Ag3TaTe2Se2 (Cmm2) was studied in r²SCAN+rVV10, where its D_calc equals 6.25 g/cm³, its energy relative to competing phases equals 73 meV per atom and its E_coh equals 3.86 eV atom⁻¹.
MgHg (Pm-3m) was studied in r²SCAN, where its D_calc equals 9.09 g/cm³, its energy relative to competing phases equals -28 meV per atom, its E_coh equals 1.31 eV atom⁻¹ and its DOS at E_F equals 0.31 per eV per atom.
Ti3Pd4 (R-3) was studied in r²SCAN, where its D_calc equals 8.69 g/cm³, its energy relative to competing phases equals 42 meV per atom, its E_coh equals 4.91 eV atom⁻¹ and its DOS at E_F equals 0.80 per eV per atom.
Within r²SCAN, TmTaC2 (R-3m) is found to have a D_calc of 12.20 g/cm³, an energy relative to competing phases of -75 meV per atom and a DOS at E_F of 0.13 per eV per atom.
SmCu2Si2 (I4/mmm) was studied in r²SCAN, where its D_calc equals 6.92 g/cm³, its energy relative to competing phases equals -88 meV per atom and its DOS at E_F equals 0.24 per eV per atom.
Within r²SCAN, Sc6CAs2 (P21/c) is found to have a D_calc of 4.08 g/cm³, an energy relative to competing phases of 1 meV per atom, an E_coh of 5.10 eV atom⁻¹ and a DOS at E_F of 0.57 per eV per atom.
Within r²SCAN+rVV10, K2AgNbS4 (Fddd) is found to have a D_calc of 3.15 g/cm³, an energy relative to competing phases of -4 meV per atom and an E_coh of 4.16 eV atom⁻¹.
MgHgTe2 (R3m) was studied in r²SCAN, where its D_calc equals 5.76 g/cm³, its energy relative to competing phases equals 11 meV per atom and its E_coh equals 2.30 eV atom⁻¹.
Within r²SCAN, Lu2Ni12As7 (P-6) is found to have a D_calc of 9.35 g/cm³, an energy relative to competing phases of -6 meV per atom, an E_coh of 4.54 eV atom⁻¹ and a DOS at E_F of 0.52 per eV per atom.
L12 ThIn3 was studied in r²SCAN, where its D_calc equals 9.08 g/cm³, its energy relative to competing phases equals -116 meV per atom, its E_coh equals 3.74 eV atom⁻¹ and its DOS at E_F equals 0.57 per eV per atom. When it is measured, the density is 9.25 g/cm³ (L12, 298 K, X-ray powder diffraction).
Within r²SCAN, MgZn3O4 (Cm) is found to have a D_calc of 5.00 g/cm³, an energy relative to competing phases of 25 meV per atom and an E_coh of 4.13 eV atom⁻¹.
TiW5 (Cmmm) was studied in r²SCAN, where its D_calc equals 16.91 g/cm³, its energy relative to competing phases equals 34 meV per atom, its E_coh equals 7.46 eV atom⁻¹ and its DOS at E_F equals 0.50 per eV per atom.